## CdLaRbTe<sub>3</sub> [Cmcm]
r²SCAN+rVV10 results
electric field gradient V<sub>zz</sub> at Rb: 0.63 ×10²¹ V/m²
(V<sub>xx</sub> − V<sub>yy</sub>)/V<sub>zz</sub> at the Rb site: 0.42
Rb quadrupolar coupling magnitude: 2.05 MHz
max. NQR freq. (Rb): 1.05 MHz
electric field gradient V<sub>zz</sub> at La: 5.00 ×10²¹ V/m²
(V<sub>xx</sub> − V<sub>yy</sub>)/V<sub>zz</sub> at the La site: 0.14

## Ag<sub>2</sub>InSiTe<sub>4</sub> [Fmm2]
r²SCAN+rVV10 results
electric field gradient V<sub>zz</sub> at Si: -0.77 ×10²¹ V/m²
(V<sub>xx</sub> − V<sub>yy</sub>)/V<sub>zz</sub> at the Si site: 0.45